Computed values

crystal & space group & case & theory & result \\
\hline
CdMgBr2I2 & Pmm2 & +3.6% shear strain between [010] and [001] & PBE+D3(BJ) & average nearest-neighbour interatomic distance 2.644 Å; minimum first-shell distance around Cd 2.632 Å; first-shell Cd bond distance (max.) 2.791 Å \\
SnSSe & - & 2D sheet, isotropic in-plane strain of +3% & GGA-PBEsol & average nearest-neighbour interatomic distance 2.654 Å; z$_{max}$ − z$_{min}$ of the atomic positions 2.982 Å; minimum first-shell distance around Se 2.711 Å; first-shell Se bond distance (max.) 2.711 Å \\
Al & - & -3.6% biaxial strain in (110), no Poisson relaxation & GGA-PBE & average nearest-neighbour interatomic distance 2.752 Å; minimum first-shell distance around Al 2.752 Å; first-shell Al bond distance (max.) 2.855 Å \\
TaScO$_{4}$ & I4$_{1}$/a & [110]–[001] shear strain: +1.12% & r²SCAN & average nearest-neighbour interatomic distance 1.941 Å; minimum first-shell distance around O 1.896 Å; first-shell O bond distance (max.) 1.898 Å \\
Co$_{7}$V$_{4}$Ge$_{6}$ & Im$\bar{3}$m & cell parameters taken from Ti$_{4}$Co$_{7}$Ge$_{6}$ & LDA & average nearest-neighbour interatomic distance 2.409 Å; mean distance between the vanadium site and the 12 closest atoms 2.667 Å \\
delta-CsPbI3 & Pnma & +2.4% shear strain between [001] and [010] & GGA-PBEsol & average nearest-neighbour interatomic distance 3.287 Å; minimum first-shell distance around I 3.079 Å; first-shell I bond distance (max.) 3.336 Å \\
orthorhombic ZnSiN$_{2}$ & Pna2$_{1}$ & [010]–[001] shear strain: +2.25% & GGA-PBE & average nearest-neighbour interatomic distance 1.828 Å; minimum first-shell distance around N 1.743 Å; first-shell N bond distance (max.) 1.768 Å \\
Re$_{4}$Y$_{2}$SiGeC$_{2}$ & Amm2 & -3.6% biaxial strain in (001), no Poisson relaxation & r²SCAN & average nearest-neighbour interatomic distance 2.159 Å; minimum first-shell distance around C 1.908 Å; first-shell C bond distance (max.) 1.917 Å \\
WTaS$_{4}$ & P$\bar{3}$m1 & +2.4% biaxial strain in (0001), no Poisson relaxation & PBE+D3(BJ) & average nearest-neighbour interatomic distance 2.454 Å; minimum first-shell distance around S 2.441 Å; first-shell S bond distance (max.) 2.471 Å \\
NiFeSi$_{2}$ & Pmn2$_{1}$ & -4.5% biaxial strain in (001), no Poisson relaxation & GGA-PBEsol & average nearest-neighbour interatomic distance 2.203 Å; minimum first-shell distance around Si 2.192 Å; first-shell Si bond distance (max.) 2.461 Å \\
ordered Ga$_{0.75}$Al$_{0.25}$N & P$\bar{4}$3m & +1.6% biaxial strain in (001), no Poisson relaxation & GGA-PBEsol & average nearest-neighbour interatomic distance 1.935 Å; minimum first-shell distance around N 1.916 Å; first-shell N bond distance (max.) 1.968 Å \\
Pb$_{2}$Cd$_{3}$SiCl$_{18}$ & - & 2D sheet & r²SCAN & average nearest-neighbour interatomic distance 2.469 Å; z$_{max}$ − z$_{min}$ of the atomic positions 3.031 Å; a 11.29 Å; mean distance between the cadmium site and the 6 closest atoms 2.638 Å \\